Simulation summary

SrMgIrGe<sub>2</sub> (I-4m2), point defect Ge<sub>i</sub> (q = 0), 25-atom simulation cell, with respect to the elemental phases by PET-OMat-S (machine-learned potential) (remark: doubtful: the cell, or its vacuum, may be too small for this result) => formation energy 1.41 eV
B3 Ca4 O10 Sm1 (Cm, #8) by HSE06 => calculated gap between filled and empty levels 4.552 eV, largest spin moment on one atom 4.906 μB
Mg2Pd2Ga3, (001) film, about 12 Å thick (on the ordered crystal's own axes), with In for the outermost Ga by HSE12s => density of states within about 0.2 eV of the Fermi level 0.420 states/eV per atom
Nb<sub>3</sub>Au(110) surface (P4/mmm), 11.9 Å thin film by r2SCAN+SOC => density of states within about 0.2 eV of the Fermi level 0.872 states/eV per atom
Co<sub>2</sub>ZnSi(110) surface (P4/mmm), 11.4 Å thin film by SevenNet-l3i5 (machine-learned potential) => surface energy 1.51 J/m²
W2ReMoS6Se2, sheet by r2SCAN+SOC => density of states within about 0.4 eV of the Fermi level 0.278 states/eV per atom
Pb1 Pt3 Sb1 Zn1 (Amm2, #38) by SevenNet-l3i5 (machine-learned potential) => transverse speed of sound in a polycrystal 1.296 km/s, elastic Debye temperature 159.0 K
NiAuZn3 (P21/m) by PET-OMat-S (machine-learned potential) => bulk modulus 112 GPa
Pt<sub>2</sub>Al<sub>3</sub> (P-3m1), point defect Ga<sub>Al</sub> (6-fold site), substituted fraction x = 1/27 by LDA => density of states within about 0.4 eV of the Fermi level 0.195 states/eV per atom
BaPbHf<sub>2</sub>O<sub>6</sub> (Imm2) by DD-PBE0 => calculated widest gap near the Fermi level 5.177 eV, calculated gap between filled and empty levels 5.177 eV
V2WFe (Fm-3m) by PBEsol => formation energy -0.11 eV per atom
Pb3Sn2SeTe4 (I4/mmm), (110) surface, 6.3 Å film by optB88-vdW => ionization energy 4.47 eV
cristobalite SiO<sub>2</sub> (P4<sub>1</sub>2<sub>1</sub>2), point defect Cd<sub>Si</sub>, substituted fraction x = 1/8 by PBE0 => calculated widest gap near the Fermi level 4.878 eV, calculated gap between filled and empty levels 1.880 eV, net spin moment of the cell 2 μB, largest spin moment on one atom 0.627 μB; vs experiment: undoped SiO2 (phase not stated): band gap = 9.0 eV (300 K)
NbGeTe<sub>4</sub>, point defect V<sub>Te</sub> (q = 0) (next to 2 Nb and 3 Te) in a sheet, 36 atoms per supercell by rMS-RPBEl (remark: doubtful: the cells may differ in a second way, such as a distortion that only some of them made, so their differences needn't come from the stated change) => work function 4.04 eV
Sc<sub>2</sub>HfRu<sub>3</sub> (P-3m1) by r2SCAN => density of states within about 0.4 eV of the Fermi level 0.618 states/eV per atom
NiSnO<sub>3</sub>(0001) surface (R-3), 9.2 Å thin film by PBEsol+DMFT => largest lasting moment of a d shell in the paramagnet 1.874 μB, largest instantaneous moment of a d shell 1.910 μB
BaPt<sub>2</sub>Zn<sub>4</sub> (P4<sub>2</sub>/mnm) by MACE-MPA-0 (machine-learned potential) => formation energy -0.53 eV per atom
L12 TaCo<sub>3</sub> (Pm-3m), point defect Ru<sub>Ta</sub>, substituted fraction x = 1/8 by PBEsol => density of states within about 0.4 eV of the Fermi level 1.100 states/eV per atom
ordered In<sub>0.8</sub>Ga<sub>0.2</sub>As<sub>0.8</sub>Sb<sub>0.2</sub>(100) surface (I-4m2), 8.6 Å thin film by LDA => ionization energy 4.78 eV
CsCdN<sub>3</sub>O<sub>6</sub> (R3), point defect N<sub>i</sub> (q = 0), 33 atoms per supercell by SCAN+rVV10 => calculated widest gap near the Fermi level 2.087 eV, calculated gap between filled and empty levels 0.603 eV
BaCuS<sub>2</sub> (P4/mmm) by HSE12s => density of states within about 0.4 eV of the Fermi level 0.270 states/eV per atom
Zr<sub>4</sub>AlC<sub>2</sub>Sb (P-6m2), point defect V<sub>Sb</sub> (q = 0), 32 atoms per supercell by LDA => density of states within about 0.4 eV of the Fermi level 0.474 states/eV per atom
Pt3SeS3Te2 (P3m1), neutral Te vacancy (site 2 of 2), 36-atom cell by SG4 => density of states within about 0.4 eV of the Fermi level 0.331 states/eV per atom
Y<sub>3</sub>NiIn<sub>5</sub>(10-10) surface (P-62m), 12.8 Å thin film by r2SCAN => calculated band gap 0.00 eV
Mg2CdHf3N6 (P31m) by RPA@r2SCAN => energy of mixing from MgHfN2 and CdHfN2 in the P3m1 structure 3.027 meV/atom
ordered Cd<sub>0.5</sub>Zn<sub>0.5</sub>Se<sub>0.25</sub>Te<sub>0.75</sub> (C2), point defect I<sub>Te</sub> (site 1 of 2), substituted fraction x = 1/12 by PBEsol => substitution energy 0.73 eV
WFe<sub>2</sub>Ni (I-4m2) by PBEsol+SOC => density of states within about 0.2 eV of the Fermi level 0.724 states/eV per atom, largest spin moment on one atom 1.961 μB, largest orbital moment on one atom, in size 0.087 μB
Ni5Si3 (P63/mcm) by BEEF-vdW => density of states within about 0.4 eV of the Fermi level 0.370 states/eV per atom
HfZr<sub>4</sub>Ag (P4/mmm), point defect C<sub>i</sub> (q = 0), 24-atom simulation cell, with respect to the elemental phases by TM (remark: doubtful: it includes the strain energy of another functional's geometry) => formation energy -2.00 eV
matlockite-type BaFI(100) surface (P4/nmm), 6.9 Å thin film by HSE06 => ionization energy 5.47 eV
Y<sub>3</sub>Pt(001) surface (Pnma), 16.1 Å thin film by r2SCAN+rVV10 => surface energy 1.39 J/m²
BaLaNO(11-20) surface (R3m), 9.4 Å thin film by r2SCAN => electron affinity 1.01 eV